[ωB97X-D3(BJ)] gaseous Mo(vtms)(CO)5, name: pentacarbonyl(vinyltrimethylsilane)molybdenum: Hirshfeld charge on the Mo atom = 0.22 e, Hirshfeld charge on the vinyltrimethylsilane ligand = 0.00 e, least positive Hirshfeld charge on one carbonyl ligand = -0.08 e, most positive Hirshfeld charge on one carbonyl ligand = -0.04 e
[ωB97X-D3(BJ)] gaseous Mo(C2Me2)(CO)5⁻, doublet, in loosely held pieces, anion of: (2-butyne)pentacarbonylmolybdenum: Hirshfeld charge on the Mo atom = 0.17 e, Hirshfeld spin population on the Mo atom = 0.23